Simulation summary

Formula	Space group	System	Functional	Remark	Result
SiSb<sub>2</sub>Te<sub>4</sub>	No. 166	-	optPBE-vdW	-	K<sub>0</sub> 27 GPa
MoPt<sub>2</sub>Ge<sub>3</sub>	No. 26	(010) surface plane, 9.3 Å slab	GGA-PBEsol	-	specific surface energy 2.27 J m-2
NiV<sub>2</sub>O<sub>6</sub>	No. 15	(001) surface plane, 5.3 Å slab	GGA-PBEsol	-	specific surface energy 0.62 J m-2
BaAgCuS<sub>2</sub>	No. 67	-	GGA-PBEsol	-	transverse acoustic velocity v<sub>T</sub> in polycrystalline form 1.863 km s⁻¹; elastic Debye temperature θ<sub>D</sub> 226.4 K
MgLa2Co2	Immm	(010) surface, 11.4 Å film	GGA-PBEsol	-	work function 3.45 eV
CsBr<sub>3</sub>	No. 166	-	HSE06 hybrid DFT	-	calculated width of the largest electronic gap close to E<sub>F</sub> 3.368 eV; calculated gap between the highest occupied and lowest unoccupied levels 3.368 eV
ZrTi2Se6	-	neutral Ti vacancy in a sheet, 27-atom cell	r2SCAN+D3(BJ)	doubtful	CBM depth below vacuum 5.23 eV
Rb<sub>2</sub>LiVS<sub>4</sub>	No. 70	(010) surface plane, 16.3 Å slab	HSE06 hybrid DFT	-	calculated energy gap 2.13 eV
BaNiGe	Cmce	-	r2SCAN meta-GGA	-	D(E) averaged from about 0.4 eV below to about 0.4 eV above E<sub>F</sub> 0.695 states/eV per atom
TaNbPt4Al10	Cmmm	-	r2SCAN+rVV10+SOC	doubtful: the cells may differ in a second way, such as a distortion that only some of them made, so their differences needn't come from the stated change	mixing enthalpy with respect to I4/mmm NbPt<sub>2</sub>Al<sub>5</sub> and I4/mmm TaPt<sub>2</sub>Al<sub>5</sub> 6.255 meV per atom
Co<sub>2</sub>Pt	No. 12	-	HSE06 hybrid DFT	-	net spin moment 1.52 μB per atom
KMnCl3	P-1	neutral Cl vacancy (site 1 of 3), 30-atom cell, from the pure elements	r2SCAN+rVV10	doubtful: it includes the strain energy of another functional's geometry	formation enthalpy 4.39 eV
Cu<sub>2</sub>HgGeSe<sub>2</sub>Te<sub>2</sub>	No. 5	Cd at the Hg position, site fraction 1/4	GGA-PBEsol	-	ΔE<sub>sub</sub> -0.52 eV
Fe3Co2Ni	P3m1	-	PET-OMat-S (machine-learned potential)	not the ground state; without LO-TO splitting	maximum zone-center phonon frequency (no LO-TO splitting) 278 1/cm
K<sub>3</sub>CrH<sub>6</sub>	No. 225	neutral interstitial Cr, 40 atoms per supercell, pure elements as reference	r2SCAN meta-GGA	-	formation enthalpy 3.43 eV
Li2ScMnS4	P2/m	Cd substituting for Sc, 1 in 4	GGA-PBEsol	-	ΔE<sub>sub</sub> 4.27 eV